Simulation summary

PBEsol, at 300 K with vibrations gives Ho3In (Pm-3m) a volume at 300 K with vibrations by PBEsol of 26.75 Å³ per atom.